Calculated properties

We ran r2SCAN + spin-orbit coupling on CrFe4Ir (#216) and found that its spin magnetisation is 1.16 T.
We ran r2SCAN + spin-orbit coupling on Fe4Pd5Cu (#123) and found that its spin magnetisation is 1.22 T.